DFT results

| formula | symmetry | case | functional | remark | EA [eV] | measured |
|---|---|---|---|---|---|---|
| α-CdSO4 | Pmn21 | (100) surface, 16.4 Å film | PBE | - | 4.82 | - |
| 3R-moly disulfide | No. 160 | free-standing 2D crystal, 1 layer | HSE06@PBE | doubtful: the step to a band edge, which was taken from another method's bands, may not hold here | 3.66 | MoS2 (P63/mmc): electron affinity 4 eV |
| BiSbI6 | - | free-standing 2D crystal | HSEsol | - | 4.04 | - |
| Al4P3As | No. 8 | (010) surface plane, 9.8 Å film | PBE+D3(BJ) | - | 4.52 | - |
| yttrium scandium aluminum nitride YScAlN3 | No. 156 | (11-20) surface plane, 9.6 Å film | PBE | - | 2.12 | - |
| InAlS3 | Cm | sheet, 3 layers | revPBE+D3(BJ) | doubtful | 5.39 | - |
| tin(II) tungstate | No. 109 | (110) surface plane, 4.8 Å film | PBEsol | - | 2.82 | - |
| Ga5P4Sb | No. 44 | (100) surface plane, 8.0 Å film | HSE06@PBE | - | 3.77 | - |